At the PBE level, Ca$_3$Mg$_2$ (space group P4/mbm) shows a VRH shear modulus G of 8.85 GPa, a Young's modulus (Voigt–Reuss–Hill average) of 23.48 GPa, a C$_{11}$ of 33.40 GPa, a C$_{12}$ of 15.60 GPa, a C$_{13}$ of 20.90 GPa and a C$_{33}$ of 23.62 GPa.